Simulation summary

formula  space group  system  method  remark  result
N_O defect near the interface between amorphous HfO2 and the amorphous InGa3Zn2O8 beneath it  -  within non-crystalline InGa3Zn2O8, 2.3 Å from interface no. 1  HISS  one site in one model; the glass itself may hold the carrier; includes a wider rearrangement of the stack; its depth differs with its charge; the same calculation in HSE06 missed its lab check  transition level above valence band of amorphous InGa3Zn2O8 (+4/+1) 2.85 eV
Ga(C2H4)(C2H5)2···OH product complex formed by gas-phase abstraction from Ga(C2H5)3 by atomic oxygen  -  in the S = 1 spin state  PW6B95-D3(BJ)//ωB97X-D3(BJ)  not checked against measurements  enthalpy at 298 K relative to the separated reactants -226.8 kJ/mol
interstitial hydrogen in amorphous gallium zinc oxide (Ga:Zn = 1:5)  -  sample average, EF set to the CBM, μ = ½E(H2)  DD-PBE0  a learned potential made the glass; not checked against measurements  formation energy at the most stable site (charge +1) -0.47 eV
monoclinic HfO2  -  substitutional Zr on the Hf site paired with the O vacancy, charge +1, spin 1/2, on the O site with 3 Hf at a mean 2.08 Å, about C1 symmetry, nucleus: O with 3 Hf at 2.06 to 2.10 Å, 3.62 Å from the atom with the most spin  hybrid DFT (HSE06)  -  net p spin on the atom (in its PAW sphere) 0.013 electrons
InP  -  substitutional C on the P site paired with substitutional C on the P site, lowest-energy configuration for each charge state  DFT (r2SCAN)  the pair may not be bound  transition level above valence band (+2/-2) 0.51 eV; pressure coefficient of the transition level's height above the valence band (+2/-2) -60 meV/GPa; pressure coefficient of the transition level's depth below the conduction band (+2/-2) 145 meV/GPa
the reaction Rh(CH2CHCH2)3(g) + 3/2 CH3OH(g) → Rh(s) + 3 CH3CHCH2(g) + 3/2 HCHO(g)  -  -  optB88-vdW//rev-vdW-DF2  this method missed its lab check, putting depositions too far uphill  electronic reaction energy -0.29 eV; reaction free energy with each gas at 1 bar (200 °C) -2.22 eV; reaction free energy with each gas at 1 bar (300 °C) -2.58 eV; reaction free energy with each gas at 1 bar (400 °C) -2.94 eV
H-precovered InN(0001), reaction site excepted  -  reaction SiH2Cl2(g) + NH2* → NH(SiH2Cl)* + HCl(g) (exchange with a surface group; the two bonds swap partners) at a surface In atom, 0.75 ML H coverage, H on an adjacent In, 1.30 nm² surface cell  HSE06-D3(BJ)//r²SCAN+rVV10  not checked against measurements; the surface rearranged as it relaxed  adsorption energy before reaction (negative if bound) -0.81 eV; reaction energy (from the separated reactants to the separated products) -0.15 eV; reaction energy (from the separated reactants to the adsorbed products, before desorption) -0.33 eV; desorption energy of the gaseous product 0.18 eV
the reaction Co(Me-amd)2* → Co(CH3NC(CH3)NCH2)(Me-amd)* + H* on Co/Si-terminated CoSi(100) precovered with 6.4 Cl per nm²  -  1.56 nm² cell, Me-amd: N,N'-dimethylacetamidinate  r²SCAN+rVV10//rev-vdW-DF2  the same calculation in rev-vdW-DF2 missed its lab check on clean surfaces' barriers; the barrier may be far too high, as the path may not begin at the reactant's lowest pose; the surface itself rearranges; the layer rearranges into a higher form than its reference, and a lower one may exist; the barrier may be too low, as DFT didn't follow the whole path; the clean surface was searched harder than the layer; the slab's lower magnetic state isn't used; may be bound too weakly, as this method favours another spin  energy of the transition state less that on the clean surface, both relative to the gas 2.39 eV
monoclinic ZrO2  -  substitutional Ca on the Zr site paired with substitutional Ta on the Zr site, charge -2, spin 1/2, about C1 symmetry, nucleus: Zr with 7 O at 2.06 to 2.27 Å, 3.43 Å from the atom with the most spin  PBEsol on HSE06 geometries  hardly checked against measurements for such a metal; the isotropic part lacks core polarization  axial ⁹¹Zr hyperfine coupling b (A∥ = a + 2b) 0.74 MHz
lone Mn atom adsorbed on Pt(111) with both in-plane lattice constants expanded by 1.5%  -  -  DFT-PBEsol  not checked against measurements  hopping diffusion barrier in the easiest direction 0.157 eV
orthorhombic TiSi  #62  freestanding NW (wire axis ∥ [010], D = 1.02 nm), modeled as a periodic Ti10Si10 cell of 20 atoms  PBEsol on rescaled r²SCAN geometries  this method missed its lab check on elements' work functions  work function 3.86 eV
clean (11-20) AlN  -  reaction PH3(g) → PH2* + H* (dissociative adsorption; PH2 goes to the Al atom and H to the N atom) at two bonded surface atoms (bare Al and bare N), 1.07 nm² surface cell  r²SCAN+rVV10  -  length of the new P-Al bond in the product 2.36 Å; length of the new H-N bond in the product 1.02 Å
amorphous-state ZrF4  -  reaction Zr(CO)* + CO(g) → Zr(CO)2* at a top Zr atom (originally bonded to 6 F), surface unit cell of 1.39 nm²  r²SCAN+rVV10  not checked against measurements; one site of one small amorphous model  reaction energy of the ligand's uptake -0.41 eV
amorphous In-Ga-Zn oxide (In:Ga:Zn = 10:1:1)  -  O atom (neighbours Ga at 1.85 Å (which has 4 O), Zn at 2.07 Å (5 O), In at 2.12 Å (4 O); 3.01 Å from the defect) at an O vacancy (charge 0; the missing O was bonded to 3 In and 1 Ga; nearest metals Ga at 1.7 Å, In at 1.9 Å, In at 2.4 Å, In at 2.9 Å and In at 3.5 Å)  LAK with a full core hole on r²SCAN geometries  such values missed their lab check; a learned potential made the glass  shift of the onset of the O K-edge absorption (relative to the same atom without the defect) -0.30 eV; shift of the centroid of the O K-edge absorption (relative to the same atom without the defect) 0.05 eV
β-Ga2O3  -  substitutional Pb on the Ga site, at the Ga site with 6 O neighbors (average distance 2.00 Å), spin moment 1 μB in the 0 charge state and 0 μB in the -1 charge state  DD-r²SCAN  one charge is never the lowest (negative U); such values missed their lab check  relaxation energy (charge 0, from the geometry of charge -1) 1.15 eV; Huang Rhys factor (charge 0, from the geometry of charge -1) 25; effective phonon energy (charge 0, along the 0/-1 configuration coordinate) 39 meV; relaxation energy (charge -1, from the geometry of charge 0) 1.14 eV; Huang Rhys factor (charge -1, from the geometry of charge 0) 26; effective phonon energy (charge -1, along the 0/-1 configuration coordinate) 37 meV
amorphous In-Ga-Zn-O (In:Ga:Zn = 4:2:3)  -  O atom (neighbours Ga at 1.82 Å (which has 4 O), Ga at 1.96 Å (5 O), In at 2.09 Å (5 O)), no defects, quench #5, broadening = 1 eV, energy calibrated to expt. ZnO peak  LAK with a full core hole on r²SCAN geometries  not checked against measurements; a learned potential made the glass  peak cross-section of the O K-edge absorption (1st of 2 peaks) 1.20 Mb; peak cross-section of the O K-edge absorption (2nd of 2 peaks) 0.71 Mb
wurtzite GaN  P63mc  Ca on Ga's site next to Mg on Ga's site, charge 0, spin 1, about C1 symmetry, nucleus: Ca with 4 N at 2.19 to 2.27 Å, part of the defect, 2.23 Å from the atom with the most spin  DD-PBE0 on HSE06 geometries  -  quadrupole coupling eQVzz/h of ⁴³Ca -3.03 MHz; net spin on the atom (in its Voronoi cell) 0.086 electrons
clean RuO2(110) surface  -  ordered monolayer of the phosphonic acid C6H7O3P (R-PO(OH)2 → RPO3H* + H*, R = phenyl, H* on a surface anion)  r²SCAN+rVV10 on rev-vdW-DF2 geometries  not checked against measurements; r2SCAN+rVV10's magnetism here may be an artefact; a small difference, which magnifies errors; at one density or more, not every molecule is bonded to the surface; at one density or more, protons moved, so the layer isn't quite the equation's product; at one density or more, without spin, though the layer may be magnetic  reaction energy per added molecule (on going from 3.40 to 5.10 per nm², negative if favourable) -1.1 eV
H3PO4-assisted hydrolysis of the B-O bond in B(OH)F-OSi(OH)3 (a borosilicate glass cluster model) in aqueous solution  -  1 M etchant, 3 more waters treated explicitly, associative channel  r²SCAN-D4/SMD//B3LYP-D4  this method missed its lab check; the change with temperature is unreliable; rough, as its top isn't a saddle  log10 of the Eyring rate per bond in s⁻¹ (80 °C, 1 mol/L of etchant) 5.8; log10 of the Eyring rate per bond in s⁻¹ (160 °C, 1 mol/L of etchant) 5.4
interstitial oxygen in amorphous gallium zinc oxide (Ga:Zn = 1:1)  -  site that relaxes to a peroxide ion in charge state 0, with one O bonded to two Ga at 1.92 and 1.93 Å and the second O to two Zn at 2.04 and 2.13 Å  hybrid DFT (HSE06)  a learned potential made the glass; not checked against measurements, and a related check on crystals missed; one site in one model; may include the glass's own relaxation; includes a lasting rearrangement of the glass  transition level above valence band (0/-2) 1.31 eV
Gd,F-codoped polar orthorhombic HfO2 (Pca2₁) with Gd on 12.5% of cation sites and F on 6.25% of anion sites  -  zero stress, one Hf28Gd4O60F4 special quasirandom structure (SQS)  DFT-PBEsol  not checked against measurements  mean optical permittivity 4.92
VN(100), starting from the clean surface, with 6.0 N per nm² each exchanged for 3 Cl  -  surface unit cell of 0.67 nm²  rev-vdW-DF2//r²SCAN+rVV10  a rebuilt layer, which a real surface needn't reach; its electronic state is in doubt  work function 5.64 eV; change in work function from the unmodified surface 1.60 eV
gaseous BH(iPr)2  -  name: diisopropylborane  CCSD(T)//ωB97X-D3(BJ)  -  vertical ionization energy 10.06 eV; adiabatic ionization energy 9.14 eV
FE-phase HfO2 (Pca21) with [Y] = 6.25% of cation sites, compensating [V_O] = 1.56% of O sites and the dopants filling consecutive cation c-planes one by one  -  stress: 0, cell: Hf30Y2O63, polarization switching: homogeneous, path: via tetragonal  DFT-PBEsol  not checked against measurements  switching barrier 65.5 meV per formula unit; energy of the reversed state relative to the start, with the dopants left in place 15.5 meV per formula unit